Simulation summary

a stack of two antiparallel PtS₂ monolayers slipping from the AbC AcB to the AbC BaC stacking sequence (under 4 GPa of vertical compressive stress, atomic planes lettered upward, capitals mark anions) was studied in rev-vdW-DF2 (remark: not checked against measurements; sensitive to the choice of valence shells), where its shear domain-wall energy per unit length in the FK model equals 1.374 eV/nm, its energy per unit length of a tensile strain soliton (FK model) equals 2.283 eV/nm and its tensile soliton width (Frenkel-Kontorova model) equals 3.27 nm.
a parallel MoS₂ bilayer whose stacking order changes from AbA BcB to AbA CaC as one layer slides over the other (under +4% biaxial strain, stacking listed bottom to top, anions in uppercase) was studied in r2SCAN+rVV10 (remark: not checked against measurements), where its shear domain-wall energy per unit length in the FK model equals 0.857 eV/nm, its energy per unit length of a tensile strain soliton (FK model) equals 1.406 eV/nm and its tensile soliton width (Frenkel-Kontorova model) equals 5.85 nm.